Calculated properties

Within TASK, PtAgCu3 (R3m) (same cell size and shape as NiAgCu3) is found to have a density of states within about 0.2 eV of the Fermi energy of 0.278 states/eV per atom.
Within r2SCAN meta-GGA, Sr4ZrPb3O12 (P-1) is found to have a frequency of the lowest Γ-point optical mode (negative values denote imaginary frequencies) of 74.96 1/cm, a relative permittivity ε_r (electronic contribution, averaged over directions) of 5.061 and a directionally averaged long-wavelength refractive index of 2.250.
Within HSE12s, HfSc2Mn3Ge3 (Amm2) is found to have a computed VBM–CBM gap of 0.0 eV.
Within r2SCAN meta-GGA, ordered TaW0.5Mo0.5 (Fm-3m) is found to have a unit-cell parameter a of 6.443 Å, a volumetric mass density of 15.93 g/cm^3 and a mean nearest-neighbour (NN) spacing of 2.790 Å.
Within HSE06 hybrid DFT, CdBe3S3Se (Pmm2) (uniaxial strain ∥ [100]: +3%) is found to have a frequency of the lowest Γ-point optical mode (negative values denote imaginary frequencies) of 71.89 1/cm.
AgAlSiSe4 (I-4) (uniaxial strain ∥ [001]: -2%) was studied in DFT (PBEsol) (remark: without LO-TO splitting), where its highest-frequency Γ mode without LO–TO splitting equals 412 1/cm.
Within PET-OMat-S (machine-learned potential), Fe2CuAl3 (P4/mmm) (uniaxial strain ∥ [110]: -1.5%) is found to have a frequency of the lowest Γ-point optical mode (negative values denote imaginary frequencies) of 136.2 1/cm.
Ca2Cu3Si (R-3m) was studied in DFT-LDA, where its density of states within about 0.2 eV of the Fermi energy equals 0.428 states/eV per atom.
Within DFT-LDA, Na2LiTlI4 (Cmmm) (-1% biaxial strain in the (010) plane) is found to have a frequency of the lowest Γ-point optical mode (negative values denote imaginary frequencies) of 33.21 1/cm, a relative permittivity ε_r (electronic contribution, averaged over directions) of 4.744 and a directionally averaged long-wavelength refractive index of 2.178.
Within r2SCAN meta-GGA, silver carbonate (Ag2CO3) (P21/m) (under +2.25% shear between [001] and [010]) is found to have a frequency of the lowest Γ-point optical mode (negative values denote imaginary frequencies) of 16.21 1/cm.
Ta2Co (I4/mcm) (ε_biax = -2% in the (110) plane) was studied in HSE06 hybrid DFT, where its energy difference ΔE with respect to the unstrained lattice equals 10.32 meV per atom and its mean in-plane normal stress in the tension-positive convention equals -5.837 GPa.
Within DFT-LDA, MoPt2Au (P4/mmm) is found to have a formation energy of -0.3 eV per atom.
Within HSE03, Pd2In3 (P-3m1) is found to have a frequency of the lowest Γ-point optical mode (negative values denote imaginary frequencies) of 88.65 1/cm.
InBSb2 (P-4m2) (uniaxial strain ∥ [001]: +0.8%) was studied in WC, where its density of states within about 0.2 eV of the Fermi energy equals 0.145 states/eV per atom.
BaSrZn4 (P6/mmm) was studied in PET-OMat-S (machine-learned potential), where its elastic stiffness constant C44 equals 11.26 GPa, its isotropic Poisson ratio (VRH) equals 0.334, its isotropic aggregate V_P equals 3.035 km/s, its aggregate shear-wave velocity V_S equals 1.515 km/s and its Debye temperature derived from elastic moduli equals 167.5 K.
Within DFT (PBEsol), TiV2C (Cmcm) is found to have a B_0 of 230 GPa.